Computed values

r2SCAN+rVV10 gives one Rh atom on a substrate-free 1T-PtS₂ single layer with an isolated S vacancy in the upper atomic plane of S (at the site where it settles coming from above, 47 atoms per repeat unit of the sheet) a highest occupied eigenvalue aligned to the electrostatic vacuum potential on the atom's side of -6.28 eV and a bottom empty electronic level, measured from the vacuum level on the side where the atom sits of -5.41 eV.
r2SCAN gives Mn substituting for Ga in wurtzite gallium mononitride (total spin moment of 3 μB in the +1 charge state and 4 μB in the 0 charge state) (remark: from an extrapolated curve; such barriers missed their lab check, and real ones can be far lower) an electron capture barrier Eb (classical, CCD, initial charge state q = +1) of 0.36 eV and a classical hole-capture energy barrier from the crossing of the configuration-coordinate curves, initial charge 0 of 0.04 eV.
LDA gives wurtzite GaN with Sc on 25% of the cation sites ((0001) film at 0% biaxial strain, one quasi-random Ga36Sc12N48 cell, uniform polarization reversal through the layered hexagonal structure) a switched charge density along c divided by two (Ps) of 123.6 μC cm⁻².
transition-state theory on r2SCAN+rVV10 gives one triplet O2 molecule in low-k organosilicate glass (SiCOH) with a 2:3 CH3:Si ratio (Si₂₇C₁₈O₄₅H₅₄ supercell) (in the limiting constriction of one cell, whose centre lies 1.9 Å from the nearest atom of the undistorted network, shortest contact 2.31 Å for O···H) (remark: not checked against measurements; the glass is a bond-switching model; the search can miss sites where the gas takes an electron or reacts; the gas only turns or shifts at the saddle; the top is approximate, as no saddle converged; uncertain by an order of magnitude or more; a real film may be far more permeable) a log10 of that cell's dilute-gas permeability in mol/(m s Pa) at 25 °C of -16.3, a log10 of that cell's dilute-gas permeability in mol/(m s Pa) at 200 °C of -15.6 and a log10 of that cell's dilute-gas permeability in mol/(m s Pa) at 400 °C of -15.1.
RPBE on rescaled r2SCAN geometries predicts that a free-standing 1.16 nm thick (100) film of Ir [Fm-3m] (6 atomic layers, with 6.7 N atoms/nm² adsorbed in an ordered layer on the top face) has a DOS at EF per conductor atom of 1.26 states/(eV atom).
DD-r2SCAN gives As substituting for Hf in m-hafnium(IV) oxide (total spin moment of 1 μB in the 0 charge state and 0 μB in the -1 charge state) (remark: one charge is never the lowest (negative U); the host also self-traps holes; such barriers missed their lab check, and real ones can be far lower) a classical hole-capture energy barrier from the crossing of the configuration-coordinate curves, initial charge -1 of 0.61 eV and an Eb (Marcus), hole capture, q = -1 of 0.27 eV.
harmonic transition-state theory on r2SCAN+rVV10//rev-vdW-DF2 gives SiFN(CH₃)₂* → N(CH₃)₂* + SiF* on Si-terminated CoSi₂(111) (remark: the same calculation in rev-vdW-DF2 missed its lab check on barriers) a log10 kf(200 °C) in s⁻¹ of 8.6, a log10 kf(300 °C) in s⁻¹ of 9.4, a log10 kf(400 °C) in s⁻¹ of 9.9 and a log10 of the reverse rate coefficient in s⁻¹ per surface site at 300 °C, for unit coverages of the reacting species of 8.1.
r2SCAN-D4/SMD//B3LYP-D4 with no outer waters predicts that the reaction [Co(H₂O)₆]²⁺ + C₄H₄O₅²⁻ ⇌ [Co(C₄H₄O₅)(H₂O)₃] + 3 H₂O in aqueous solution (ligand, in any protonation state: L-malate) (remark: the same calculation in ωB97M-V/SMD missed its lab check; the method's mean absolute error on like measurements is 8.8 log units) has a decadic logarithm of the complexation constant at 25 °C of 14.0.